First-principles data

Q: What does DFT (r2SCAN) give for Li₄Zn₂GaNbS₈ (P-42m)?
A: The energy of formation is -1.1 eV/atom.

Q: What does r²SCAN+U (on a learned potential's structures, which DFT didn't relax again where its forces were small, with any size correction from that potential's own relaxations) give for ε-Fe₂O₃ (ion: O, by: vacancy, directions: 1) (remark: here with no correction for the supercell's size)?
A: The migration barrier for O by vacancies along the easiest path is 1.11 eV.

Task: estimate the DFT (r2SCAN) result for HfZrGeO₆ (P321).
Answer: shear modulus 89 GPa and Young's modulus 234 GPa

Q: What does r²SCAN+U give for LaCu31O48 (R3)?
A: The shear modulus is 90 GPa and the Young's modulus is 233 GPa.

Task: estimate the DFT (r2SCAN) result for Mn₆Fe₂NbN₉ (C2/m).
Answer: net moment 0.0 μB/atom

Task: estimate the DFT (r2SCAN) result for Bi₂Ni₂O₇ (Fd-3m).
Answer: bulk modulus 179 GPa

Task: estimate the a fit to the RPA's screening (on r²SCAN's bands) result for Sr₂BeAs₂ (Ibam).
Answer: inverse range of the screening 1.20 Å⁻¹

Q: What does DFT (r2SCAN) give for BaInGe₄N₇(11-23) (P6₃mc) (remark: may be polar)?
A: The surface energy is 1.7 J/m2.